Simulation summary

r2SCAN+rVV10 predicts that AuBi₂ (space group Pa3̄, no. 205) has a calculated Eg (with SOC) of 0.00 eV. r²SCAN predicts that La₆Zn₂N (space group P2₁/c, no. 14) has a DOS at EF of 0.77 per eV per atom. r²SCAN gives Ba2Ni2Al (space group C2/c) an ε2^inter(3 eV) of 8.7 and an ε2^inter(5 eV) of 3.7. r2SCAN+rVV10 shifted to the HSE06 gap gives KBiHgBr₆ (space group P312, no. 149) an E_onset (direct absorption, α = 1/μm) of 3.82 eV, a calculated energy difference ΔE (absorption onset minus band gap) of 0.49 eV, an E_onset (direct absorption, α = 10/μm) of 4.41 eV, a linear absorption coefficient (direct transitions, 589 nm) of 0.00 per μm and an ideal solar cell efficiency for a 0.5 μm thick absorber with direct absorption only of 0.3 %. r²SCAN gives CaPbIn₂O₆ (space group R3, no. 146) a Bader volume averaged over Ca sites of 11.8 Å3, a Bader volume averaged over Pb sites of 14.4 Å3, a Bader volume averaged over In sites of 12.2 Å3 and a Bader volume averaged over O sites of 14.1 Å3. r2SCAN+U predicts that MgCrSi2O6 (space group P21/c) has an E above hull of 74 meV atom⁻¹ and a density ρ of 3.45 g/cm^3. r²SCAN predicts that TbPdGa (space group Pnma, no. 62) has a Bader partial charge averaged over Tb sites of 1.56 e, a Bader partial charge averaged over Pd sites of -1.31 e and a Bader partial charge averaged over Ga sites of -0.25 e. r²SCAN predicts that RuIr₅Ga₄ (space group P4/mmm, no. 123) has a mean imaginary dielectric constant ε₂ due to interband transitions at wavelengths of 800 to 2500 nm of 54. r2SCAN+rVV10 predicts that the Mössbauer hyperfine parameters of 119Sn in NiSnBi (space group R3̄m, no. 166) has a Sn Mössbauer isomer shift with respect to CaSnO₃ or SnO₂ of 1.79 mm/s, a tin quadrupole splitting Δ of -0.56 mm/s, an electric field gradient Vzz at Sn of 6.81 ×10²¹ V/m² and a quadrupole asymmetry parameter for tin of 0.00. r2SCAN+rVV10 predicts that RbH2ICl8 (space group P-1) has a calculated E_gap of 2.7 eV. r2SCAN+rVV10 gives LiInSnCl₄ (space group P2₁/m, no. 11) a minimum Li–Cl interatomic distance of 2.28 angstrom, a minimum Sn–Cl interatomic distance of 2.53 angstrom and a minimum In–Cl interatomic distance of 2.80 angstrom. r²SCAN gives FrGeF₅ (space group Imma, no. 74) a ΔHf of -2.8 eV/atom. r²SCAN predicts that La₅Ga₂Si (space group I4/mcm, no. 140) has a net magnetic moment μ of 0.1 μ_B/atom. r2SCAN+rVV10 gives La₂BiAs₃ (space group Imm2, no. 44) a ratio of bulk modulus to shear modulus of 1.84, a speed of sound (longitudinal) of 4.05 km s⁻¹, a shear-wave speed cs of 2.27 km s⁻¹, a mean sound velocity vm of 2.53 km s⁻¹, a Debye temp. of 245 K and a minimum lattice thermal conductivity of 0.51 W m⁻¹ K⁻¹. r²SCAN gives LaAuGa₃ (space group Cmcm, no. 63) a minimum Au–Ga interatomic distance of 2.52 angstrom and a minimum La–Ga interatomic distance of 3.30 angstrom. r²SCAN predicts that Nb4CuGaC2 (space group P-6m2) has a λ_dip (reflectance) of 600 nm and a R_min at the reflectivity dip of 45 %.